Calculated properties

compound; symmetry; system; functional; remark; result
triclinic AlIn5As2P4; P1; -; PBEsol; -; ΔHf -0.26 eV per atom
monoclinic Al4Cu2Nb3; C2/m; -; r²SCAN; -; Nb–neighbour distance averaged over the 14 closest atoms 2.877 angstrom
tetragonal Ti2CoGe2; P4/mbm; -; SOGGA; doubtful: it includes the strain energy of another functional's geometry; ΔHf -0.65 eV per atom
monoclinic ZnC4H2O4; C2/c; Si-on-C substitution (Si_{C}) (next to 1 H), sublattice concentration 1/16; BEEF-vdW; -; "theoretical widest band gap in the vicinity of the Fermi level 2.048 eV; theoretical gap between the highest occupied and lowest unoccupied levels 2.048 eV"
trigonal NbTa4VC6; P3m1; neutral missing Ta atom (Va_{Ta}) (site 1 of 4), periodic cell with 48 atoms; PBEsol; -; electronic density of states near the Fermi level (within about 0.4 eV) 0.342 states/eV per atom
cubic PtRhSi; F-43m; -; r2SCAN+SOC; -; electronic density of states near the Fermi level (within about 0.4 eV) 0.323 states/eV per atom
tetragonal NiCo2Ru; P4/mmm; Au-on-Ru substitution (Au_{Ru}), 25% Au substitution; N12; -; "electronic density of states near the Fermi level (within about 0.4 eV) 1.523 states/eV per atom; spin polarization around the Fermi energy -15.73 %; net magnetic moment of the simulation cell (spin only) 15.48 μ_B; maximum local spin moment 1.443 μ_B"
SrSc2O4; Cmcm; -; DD-r2SCANH; -; "theoretical widest band gap in the vicinity of the Fermi level 5.471 eV; theoretical gap between the highest occupied and lowest unoccupied levels 5.471 eV"
(010)-oriented orthorhombic RuTi3 surface; Cmcm; t_film = 8.8 Å; PBEsol; -; electronic density of states near the Fermi level (within about 0.2 eV) 1.147 states/eV per atom
triclinic Ga3In4As7; P1; neutral missing In atom (V_{In}) (site 3 of 4), 28-atom cell, chemical potentials of the pure elements; HSE06; doubtful: it includes the strain energy of another functional's geometry; energy of formation 4.09 eV
(101)-oriented tetragonal Ti2HfSi2 surface; P4/mbm; t_film = 9.0 Å; HSE06; -; theoretical Eg 0.00 eV
orthorhombic Ta2LaN4; Cmcm; -; PBEsol; -; electronic density of states near the Fermi level (within about 0.4 eV) 0.174 states/eV per atom
(110)-oriented tetragonal Zn4Ca5Sr surface; P4/mmm; t_film = 5.2 Å; r²SCAN; -; "avg. NN distance rNN 3.082 angstrom; distance between the top and bottom atomic planes of the slab 3.133 angstrom; shortest interatomic distance d_min 2.968 angstrom"
CoGa4Al; I4/mcm; neutral Ga vacancy, 24-atom cell, from the pure elements; PBEsol; -; energy of formation 0.84 eV
monoclinic TaSe3; P21/m; ultrathin sheet, thickness of 2 layers; LDA; -; electronic density of states near the Fermi level (within about 0.2 eV) 0.151 states/eV per atom
(100)-oriented tetragonal MoCs2OBr5 surface; I4mm; t_film = 7.5 Å; r2SCAN+D3(BJ); -; total magnetic moment per atom 0.11 μB per atom